Relaxed structures from a DFT study of N on O's site near the interface of amorphous HfO2 on amorphous InGa3Zn2O8

They can include metastable forms and reference structures, such as a clean host or a free molecule. Learned potentials proposed many of the starting structures, and made any amorphous part.

A periodic cell (Ga60Hf80In20NO319Zn40, charge -1), relaxed in HSE06:
520
Lattice="11 11 0 -11 11 0 0 0 25.96" pbc="T T T"
O -4.729 8.404 0.008
O 6.198 8.465 0.041
Ga 0.844 15.846 0.138
Ga 0.863 4.87 0.175
O 0.632 1.351 0.403
O 0.622 12.353 0.397
Ga -9.213 9.36 0.557
Ga 1.783 9.39 0.564
O -6.697 10.997 0.657
O 4.271 11.003 0.672
O 4.511 16.754 0.732
O 4.469 5.777 0.771
O 0.482 8.106 0.842
O -0.747 5.868 0.949
O -7.572 8.465 0.899
O 3.403 8.479 0.936
O -0.738 16.847 0.918
O 0.439 19.122 0.856
Zn -6.245 12.911 0.963
Zn 4.76 12.896 0.992
In -1.247 2.439 1.113
In -1.268 13.454 1.075
O -3.305 9.997 1.285
O 7.729 9.955 1.303
O 1.813 16.518 1.625
O 1.8 5.521 1.675
O -3.823 5.859 1.707
Zn 7.296 11.839 1.694
Zn -3.725 11.882 1.673
O -3.836 16.86 1.7
Zn -3.934 7.979 1.774
Zn 7.06 7.972 1.763
In -1.239 9.828 1.83
In 9.792 9.791 1.818
O -9.946 10.379 1.955
O 1.017 10.387 1.96
Ga -6.508 9.785 2.087
Ga 4.483 9.776 2.09
Ga -9.595 12.293 2.146
Ga 1.388 12.305 2.143
O -4.802 13.64 2.129
O 6.212 13.622 2.146
Zn -5.334 15.604 2.055
Zn 5.696 15.579 2.073
O -7.848 13.032 2.183
O 3.14 13.039 2.188
Ga 0.502 17.771 2.24
Ga 0.487 6.787 2.262
O 0.589 3.024 2.413
O -2.003 7.813 2.35
O 0.578 14.038 2.393
In 3.461 17.767 2.43
O -2.008 18.766 2.359
Ga -2.114 5.616 2.53
In 3.438 6.775 2.476
O -1.666 11.88 2.465
O 9.351 11.85 2.477
O -2.101 14.746 2.532
Ga -2.12 16.638 2.524
O -2.096 3.73 2.559
Zn 2.602 3.848 2.703
Zn 2.596 14.86 2.681
O -5.792 8.085 2.854
O 5.198 8.082 2.874
O 5.77 11.049 2.975
O -5.232 11.065 2.98
O 1.721 18.844 3.121
O 1.69 7.857 3.16
O 4.206 4.906 3.383
O 4.212 15.917 3.36
O -0.421 5.799 3.549
O -7.657 10.169 3.478
O 3.327 10.178 3.475
O -0.412 16.804 3.532
Zn -3.472 13.92 3.586
Zn 7.544 13.875 3.615
Ga -9.487 9.647 3.725
Ga 1.495 9.666 3.733
Zn -6.95 12.02 3.7
Zn 4.037 12.017 3.701
Ga 0.143 4.074 3.893
Ga 0.142 15.078 3.882
O -0.726 9.656 3.984
O -0.707 20.628 3.969
O -9.831 11.75 4.09
O 1.158 11.765 4.089
O -2.824 6.06 4.292
O -2.813 17.04 4.307
In -1.972 7.971 4.493
Ga 6.739 10.644 4.458
Ga -4.264 10.654 4.462
In -0.927 11.803 4.499
In 10.083 11.78 4.5
In -1.961 18.953 4.495
O 1.874 4.276 4.579
O 1.879 15.29 4.554
Ga -5.576 7.876 4.706
Ga 5.439 7.875 4.715
O -3.928 8.888 4.682
O 7.087 8.882 4.69
O 3.454 6.894 4.886
O 8.02 11.952 4.941
O 3.47 17.904 4.879
O -0.762 2.957 5.039
O -2.978 11.944 4.955
O -0.766 13.972 5.035
O -4.39 14.561 5.1
O 6.6 14.573 5.091
Ga 3.446 16.059 5.148
Ga 3.442 5.05 5.165
O -7.318 12.962 5.281
O 3.679 12.957 5.284
Ga -3.786 5.199 5.551
O 1.601 9.308 5.588
Ga -3.786 16.19 5.563
O 1.601 20.286 5.578
O -5.106 6.443 5.716
O 5.891 6.434 5.719
O -5.144 11.237 5.972
O 5.859 11.231 5.963
In 1.898 12.247 6.024
In -9.098 12.251 6.018
Ga 2.747 8.027 6.123
Ga 2.755 19.021 6.128
Zn -5.933 13.904 6.172
Zn 5.062 13.911 6.165
O -6.437 8.691 6.338
O 4.562 8.688 6.333
O -1.28 7.901 6.447
O -1.276 18.895 6.451
O -0.204 0.317 6.559
O -0.204 11.331 6.567
Zn -0.001 9.327 6.685
Zn 0.008 20.314 6.687
Ga -0.557 3.396 6.803
O 4.067 4.527 6.837
Ga -3.566 12.093 6.763
Ga 7.433 12.091 6.756
Ga -0.559 14.401 6.803
O 4.063 15.535 6.824
Ga -6.268 10.376 7.107
Ga 4.734 10.373 7.102
O 1.042 2.628 7.323
O -0.459 5.142 7.287
O -3.052 5.186 7.267
O 1.048 13.644 7.315
O -0.463 16.146 7.29
O -3.057 16.182 7.281
Zn -5.346 7.237 7.413
Zn 5.653 7.229 7.418
O -7.982 11 7.383
O 3.023 11.001 7.386
O -1.916 2.327 7.575
Ga -1.878 6.611 7.614
O -4.682 13.316 7.577
O -1.913 13.332 7.582
O 6.316 13.316 7.565
Ga -1.883 17.611 7.621
O 2.047 7.423 7.707
O 2.045 18.42 7.708
O -2.702 10.763 7.792
O 8.297 10.76 7.782
O -3.599 7.646 8.225
O 7.403 7.645 8.218
Ga 9.901 11.649 8.19
Ga -1.099 11.654 8.2
Zn 0.925 5.893 8.274
Zn 0.923 16.89 8.279
O -5.227 10.39 8.602
O 5.776 10.389 8.595
In -3.317 3.605 8.674
O 0.412 9.795 8.662
In -3.316 14.604 8.689
O 0.413 20.791 8.662
Ga 4.204 4.666 8.77
Ga 7.442 9.409 8.844
Ga 4.206 15.669 8.761
O -6.457 6.659 8.888
O 4.543 6.66 8.894
Ga -3.556 9.411 8.852
Ga -8.802 10.334 8.899
Ga 2.199 10.337 8.9
Zn 1.779 2.649 9.025
Zn 1.776 13.66 9.022
O 3.77 13.876 9.145
O -0.801 6.891 9.207
Zn -5.526 12.536 9.189
Zn 5.472 12.534 9.177
O -7.23 13.872 9.155
O -0.802 17.888 9.215
Ga 2.849 7.389 9.444
Ga 2.849 18.386 9.445
O 6.009 15.639 9.541
O 2.373 5.458 9.591
O -7.546 9.174 9.579
O 3.452 9.176 9.589
O -4.995 15.637 9.552
O 2.371 16.458 9.594
Ga -0.275 8.686 10.012
O -9.047 11.771 9.973
O 1.949 11.779 9.965
O -1.097 11.987 10.032
O 9.905 11.983 10.022
Ga -0.277 19.68 10.012
O -2.052 9.315 10.12
O 8.945 9.317 10.115
O -3.826 13.059 10.107
O 7.176 13.056 10.091
In -4.675 6.637 10.186
In 6.314 6.632 10.2
O -2.137 4.157 10.435
O -4.574 8.83 10.476
O 6.421 8.824 10.469
O -2.139 15.156 10.452
O 1.339 7.819 10.598
O 1.341 18.818 10.601
Ga -1.444 5.86 10.675
Ga -6.136 9.88 10.672
Ga 4.865 9.88 10.678
Ga -1.444 16.858 10.685
O 1.131 3.146 10.763
O -6.178 11.698 10.77
O 4.822 11.698 10.76
O 1.128 14.148 10.763
Ga -2.689 11.94 11.02
Ga 8.31 11.936 11.004
Zn -10.52 11.435 11.128
Zn 0.485 11.446 11.134
O -2.852 6.853 11.159
In -7.685 12.996 11.209
In 3.316 12.996 11.199
O -2.855 17.853 11.157
Ga 1.849 4.809 11.402
Ga 1.847 15.805 11.409
Zn -3.74 14.476 11.595
Zn 7.268 14.473 11.575
O 3.536 4.017 11.696
O -0.024 5.316 11.686
Ga -3.045 8.81 11.673
Ga 7.949 8.807 11.664
O 3.539 15.016 11.688
O -0.026 16.316 11.7
O 0.096 9.596 11.844
O 0.089 20.586 11.843
O -5.894 6.657 11.87
O 5.099 6.655 11.886
In -0.697 3.135 12.043
In -0.699 14.14 12.058
O -3.3 10.687 12.209
O 7.682 10.687 12.191
O -6.475 9.36 12.381
O 4.544 9.369 12.393
Ga 4.732 5.039 12.549
Ga 1.142 8.028 12.489
O -2.611 13.097 12.509
O 8.395 13.092 12.49
Ga 4.737 16.044 12.53
Ga 1.143 19.022 12.492
O 0.019 1.278 12.819
O 2.109 6.309 12.812
O 0.018 12.287 12.825
O 2.114 17.309 12.818
O 2.837 11.943 12.915
O -8.158 11.952 12.932
O -4.784 15.087 12.999
O 6.218 15.079 12.979
Zn 5.71 8.048 13.2
Zn -5.296 8.051 13.186
O 1.277 3.711 13.345
O 7.615 8.242 13.35
O 1.296 14.712 13.347
O -0.4 7.403 13.4
O -3.39 8.237 13.355
O -0.393 18.396 13.414
Zn -0.598 10.412 13.466
Zn 10.408 10.406 13.466
Zn -7.532 10.213 13.63
Zn 3.461 10.213 13.626
O -1.289 4.194 13.804
O -1.27 15.185 13.832
Hf 0.255 5.518 13.869
Hf 0.264 16.51 13.888
O 2.123 8.606 14.043
O 2.119 19.605 14.047
Hf 1.589 1.938 14.11
Hf -3.566 11.8 14.11
Hf 7.425 11.778 14.087
Hf 1.606 12.935 14.112
O 4.302 5.237 14.387
O 4.306 16.235 14.37
Zn -2.072 7.459 14.526
Zn -2.056 18.481 14.525
Hf 3.188 6.92 14.711
O -2.055 10.675 14.73
O 8.941 10.669 14.715
O 5.753 12.994 14.724
Hf 3.191 17.921 14.709
O -5.241 13.027 14.753
O -6.069 7.933 14.962
O 4.939 7.916 14.977
O -10.469 10.761 15.066
O 0.551 10.772 15.051
Hf -5.265 15.015 15.095
Hf 5.722 14.986 15.054
O -4.866 10.607 15.266
O 6.153 10.587 15.28
O -2.492 13.12 15.348
O 8.492 13.115 15.324
O 1.662 5.683 15.359
O 1.677 16.678 15.373
O -7.701 10.577 15.522
O 3.302 10.573 15.522
O 3.083 13.443 15.493
O -7.948 13.457 15.498
O -3.683 5.029 15.582
O -0.926 5.937 15.605
O -3.654 16.011 15.586
O -0.904 16.933 15.631
O 0.433 2.153 15.771
Hf -1.872 4.077 15.799
O 0.465 13.162 15.776
Hf -1.87 15.09 15.832
O -3.04 7.885 16.148
Hf -1.023 11.841 16.108
Hf 9.95 11.827 16.105
Hf 4.638 11.941 16.129
Hf -6.399 11.98 16.125
O -2.998 18.924 16.14
Hf -9.417 9.439 16.162
Hf 1.582 9.442 16.161
Hf 6.185 8.812 16.447
Hf -4.83 8.853 16.431
O 2.728 7.67 16.597
O 2.729 18.675 16.598
O 0.007 8.088 16.704
O 0.015 19.093 16.734
O -0.045 4.103 17.04
O 5.421 14.938 17.041
Hf 0.682 6.182 17.079
O -5.59 14.951 17.089
O -0.017 15.094 17.069
Hf 0.69 17.18 17.096
Hf 1.831 2.971 17.158
Hf 1.869 13.979 17.154
O -5.508 7.166 17.545
O -0.872 10.361 17.482
O 10.081 10.371 17.51
O 5.511 7.165 17.6
O -5.083 12.186 17.622
O 5.989 12.196 17.617
O -2.552 4.27 17.71
Hf -1.863 8.486 17.732
Hf -4.15 5.606 17.805
O -2.532 15.252 17.761
Hf -1.862 19.459 17.766
O -1.475 1.832 17.871
O 7.481 9.639 17.937
O -6.059 9.68 17.92
O -3.509 9.687 17.892
O 4.936 9.711 17.892
O -8.852 10.092 17.892
O 2.155 10.073 17.898
O -7.54 12.836 17.878
O -1.434 12.807 17.886
O 3.538 12.849 17.876
O 2.172 4.811 18.001
O 2.201 15.824 18.011
Hf -4.181 16.52 17.979
Hf -7.306 8.058 18.439
Hf 3.708 8.051 18.442
O 1.02 1.782 18.579
O 1.111 12.766 18.556
O -2.754 6.84 18.674
O -2.739 17.818 18.717
Hf 5.3 13.82 18.809
Hf -0.937 3.644 18.895
O -0.24 5.751 18.905
Hf -5.753 13.817 18.865
Hf -0.9 14.62 18.921
O -0.221 16.738 18.933
O 1.677 7.49 18.984
O 1.672 18.495 18.991
Hf -4.602 10.928 19.218
Hf 6.419 10.916 19.213
Hf 10.073 11.428 19.245
Hf -0.922 11.374 19.254
Hf -8.356 11.492 19.325
Hf 2.701 11.479 19.305
O 6.089 15.752 19.424
O -0.851 8.433 19.53
N -4.81 15.602 19.642
O -0.852 19.398 19.567
O 3.842 6.42 19.669
O 3.849 17.431 19.671
O -4.108 12.983 19.806
O 6.931 13.091 19.814
Hf 1.801 5.603 19.925
Hf 1.796 16.604 19.928
O -6.417 11.924 20.002
O 4.653 11.921 19.98
O -7.742 9.398 20.088
O 3.285 9.394 20.087
O -2.634 10.764 20.099
O 8.369 10.799 20.112
O -10.24 10.748 20.15
O 0.798 10.769 20.172
O 0.718 3.898 20.332
O -2.137 4.526 20.259
O 0.792 14.862 20.319
Hf -1.533 6.502 20.435
O -1.052 13.028 20.424
O -6.958 14.429 20.433
O 4.207 14.427 20.436
O -2.033 15.49 20.363
O -1.152 2.084 20.462
Hf 0.985 8.754 20.494
Hf -1.533 17.5 20.475
Hf 0.97 19.751 20.511
O 6.141 9.739 20.912
O -4.868 9.75 20.939
O 2.412 12.551 21.13
Hf 4.765 5.293 21.186
O -8.702 12.559 21.157
Hf -3.555 14.377 21.16
Hf 4.748 16.314 21.18
O 0.409 6.798 21.259
O -2.941 7.687 21.314
Hf 7.625 14.261 21.287
O 0.422 17.77 21.281
O -2.939 18.694 21.352
Hf 0.61 13.237 21.501
Hf 0.527 2.309 21.554
O 2.64 5.608 21.755
Hf -2.905 9.63 21.799
Hf 8.092 9.638 21.804
O 2.674 16.593 21.754
Hf -6.636 9.048 21.863
Hf 4.383 9.042 21.875
O -0.745 9.475 21.92
O -0.735 20.471 21.941
O -4.357 4.906 21.981
O -5.706 7.179 22.008
O 5.273 7.19 22.012
Hf -6.849 13.008 21.999
Hf 4.24 12.995 21.999
O 2.277 8.45 22.141
O 2.283 19.433 22.147
O -4.399 15.943 22.166
O -1.864 5.721 22.469
O -6.804 10.958 22.525
O 4.282 10.964 22.542
O 6.249 13.147 22.518
O -4.845 13.186 22.468
O -1.871 16.792 22.573
O -2.378 13.832 22.846
O -2.285 2.822 22.942
Hf -3.766 6.683 22.934
O -6.812 14.964 22.907
O 4.251 14.96 22.899
Hf -3.794 17.726 22.99
Hf 1.628 6.777 23.065
O 0.497 14.426 23.1
Hf 1.63 17.766 23.076
O 0.473 3.491 23.15
O 0.435 11.916 23.226
O 0.401 0.954 23.261
O 7.08 8.786 23.448
O -3.818 8.714 23.479
O -2.341 10.759 23.48
O 8.662 10.754 23.49
Hf -0.357 10.149 23.723
Hf -0.341 21.154 23.741
Hf -1.329 15.283 23.756
Hf -1.345 4.394 23.873
O 0.325 8.22 23.971
O -6.73 8.925 24.013
O 4.223 8.925 24.027
O -7.853 12.708 24.035
O 3.175 12.707 24.013
O 0.35 19.213 23.979
Hf -3.914 13.258 24.339
O 3.073 6.369 24.424
Hf 7.108 13.221 24.42
O 3.096 17.356 24.415
O 0.3 5.809 24.516
O -5.218 5.974 24.461
O 5.751 6.001 24.52
O 0.29 16.787 24.485
Hf -7.081 10.863 24.555
Hf 3.938 10.864 24.567
Hf 1.259 2.192 24.683
O -2.533 6.614 24.724
O -4.928 11.342 24.661
O 6.089 11.333 24.735
Hf 1.277 13.152 24.665
Hf 4.127 4.508 24.769
Hf 4.133 15.485 24.771
O -2.648 17.847 24.818
O -2.989 3.968 25.029
O -9.077 10.302 24.971
O 1.922 10.338 24.979
O -2.959 14.999 24.975
Hf 7.493 9.935 25.131
Hf -3.52 9.971 25.123
Hf -0.82 7.377 25.393
Hf -6.374 7.462 25.35
Hf 4.584 7.475 25.388
O -5.582 14.045 25.392
O 5.415 14.022 25.413
O 2.318 14.816 25.45
Hf -0.825 18.355 25.37
O -0.337 3.516 25.547
O 2.324 3.834 25.481
O -1.417 9.427 25.493
O -0.34 14.484 25.485
O -1.39 20.443 25.489
Zn -3.797 5.517 25.8
Zn -3.761 16.52 25.789
O 8.224 12.346 25.91
O -2.812 12.37 25.864
